Calculated properties

Compound; Space group; Case; Theory; Remark; Result
Al1 As3 Ga2(010); Cm, #8; film 6.0 angstroms in thickness; HSE06@PBE; -; electron affinity 4.61 eV
C3 Si12 Sn1; P3m1, #156; -; PBEsol; -; "density 3.053 g/cm³; mean distance to the nearest neighbour 2.098 Å; lattice constant a 7.189 Å; lattice constant c 5.977 Å; mean distance from Sn to its 4 nearest neighbours 2.512 Å; mean distance from C to its 4 nearest neighbours 2.024 Å"
Mo2 S1 Se3; Pmn2_1, #31; 2D form, 2 monolayers; HSEsol; doubtful; ionization energy 5.94 eV
LaTh3Zn2; Fmm2; -; r2SCAN; -; volume 27.2 Å³/atom
NiAs-type nickel(II) sulfide; -; -; LDA; -; "density of states within about 0.2 eV of the Fermi level 0.619 states/eV per atom; mean Fermi velocity 3.625 10⁵ m/s"
Ge2 Mo1 Si4 W2; Cm, #8; point defect Ga_Si (next to 2 Ge, 3 Mo, 3 Si and 2 W), substituted fraction x = 1/12; r2SCAN; doubtful: it includes the strain energy of another functional's geometry; substitution energy 0.44 eV
Cs2NbSbO6; Fm-3m; -; LDA; -; "shear modulus (Hill average) 122.0 GPa; Young's modulus (Hill average) 297.4 GPa; Poisson's ratio (Hill average) 0.218; longitudinal speed of sound in a polycrystal 6.871 km/s; transverse speed of sound in a polycrystal 4.124 km/s; elastic Debye temperature 572.7 K"
Al2 Ga1 Li3 S6; C2, #5; -; r2SCAN+D3(BJ)-ATM; -; hole mass (harmonic mean over directions) 0.599 m_e